First-principles data

crystal  space group  case  method  DOS near EF (about ±0.4 eV) [states/eV per atom]
HfTa2TiO8  #8  -  optB88-vdW  0.271
Hf2TiNi4Ge4  #71  neutral missing Ge atom (9-fold site), 33-atom supercell  PBEsol  0.467